Computed values

At the PBE0-D3(BJ)/SMD//B3LYP-D4 with no outer waters level, the solution-phase equilibrium C$_{4}$H$_{4}$O$_{6}$²⁻ + [VO(H$_{2}$O)$_{5}$]²⁺ ⇌ [VO(C$_{4}$H$_{4}$O$_{6}$)(H$_{2}$O)$_{3}$]⁰ + 2 H$_{2}$O (solvent: water) (ligand, in any protonation state: L-tartrate) (remark: the same calculation in ωB97M-V/SMD missed its lab check; the method's mean absolute error on like measurements is 10.0 log units) shows a common logarithm of the equilibrium binding constant at 25 °C of 17.1.
According to PBE0-D3(BJ)/SMD//B3LYP-D4 with 12 explicit outer waters, the aqueous equilibrium [Ce(H3SiO4)(H2O)7]³⁺ + H3SiO4⁻ ⇌ [Ce(H3SiO4)2(H2O)6]²⁺ + H2O (ligand, in any protonation state: silicate) (remark: the same calculation in ωB97M-V/SMD missed its lab check; the method's mean absolute error on like measurements is 3.3 log units) has a common logarithm of the equilibrium binding constant at 25 °C of 9.8.
At the ωB97M-V/SMD//B3LYP-D4 with no outer waters level, the aqueous equilibrium [Co(H2PO4)2(H2O)4] + H2PO4⁻ ⇌ [Co(H2PO4)3(H2O)3]⁻ + H2O (ligand, in any protonation state: phosphate) (remark: this method missed its lab check; the method's mean absolute error on like measurements is 9.3 log units) shows a common logarithm of the equilibrium binding constant at 25 °C of 4.2 and a standard-state reaction Gibbs free energy (25 °C) of -23.8 kJ/mol.
At the PBE0-D3(BJ)/SMD//B3LYP-D4 with 12 explicit outer waters level, the aqueous-phase ligand substitution [Pb(H$_{2}$O)$_{6}$]²⁺ + Br⁻ → [PbBr(H$_{2}$O)$_{4}$]⁺ + 2 H$_{2}$O (remark: the same calculation in ωB97M-V/SMD missed its lab check; the method's mean absolute error on like measurements is 3.3 log units) shows a common logarithm of the equilibrium binding constant at 25 °C of 1.1.
At the ωB97M-V/SMD//B3LYP-D4 with 12 explicit outer waters level, the anation of aqueous [Mg(H$_{2}$O)$_{6}$]²⁺ by Br⁻ yielding [MgBr(H$_{2}$O)$_{5}$]⁺ + H$_{2}$O (remark: this method missed its lab check; the method's mean absolute error on like measurements is 2.5 log units) shows a common logarithm of the equilibrium binding constant at 25 °C of -2.6 and a standard-state reaction Gibbs free energy (25 °C) of 15.0 kJ/mol.
According to PBE0-D3(BJ)/SMD//B3LYP-D4 with no outer waters, the aqueous-phase ligand exchange [VO(H$_{2}$O)$_{5}$]²⁺ + H$_{2}$PO$_{4}$⁻ → [VO(H$_{2}$PO$_{4}$)(H$_{2}$O)$_{4}$]⁺ + H$_{2}$O (ligand, in any protonation state: phosphate) (remark: the same calculation in ωB97M-V/SMD missed its lab check; the method's mean absolute error on like measurements is 10.0 log units) has a common logarithm of the equilibrium binding constant at 25 °C of 9.9.
At the ωB97M-V/SMD//B3LYP-D4 with no outer waters level, the aqueous equilibrium [Sc(H2O)7]³⁺ + C6H4O2²⁻ ⇌ [Sc(C6H4O2)(H2O)4]⁺ + 3 H2O (ligand, in any protonation state: catecholate) (remark: this method missed its lab check; the method's mean absolute error on like measurements is 9.3 log units) shows a common logarithm of the equilibrium binding constant at 25 °C of 38.7 and a standard-state reaction Gibbs free energy (25 °C) of -221.1 kJ/mol.
According to PBE0-D3(BJ)/SMD//B3LYP-D4 with no outer waters, [CuI(H$_{2}$O)$_{4}$]+ + I- = [CuI$_{2}$(H$_{2}$O)$_{3}$] + H$_{2}$O (aqueous) (remark: the same calculation in ωB97M-V/SMD missed its lab check; the method's mean absolute error on like measurements is 10.0 log units) has a common logarithm of the equilibrium binding constant at 25 °C of 6.4.